r2SCAN meta-GGA predicts that BaPd2P4 in I4/mmm has an average Ba Bader charge of 1.40 e, an average Pd Bader charge of -0.22 e and an average P Bader charge of -0.24 e.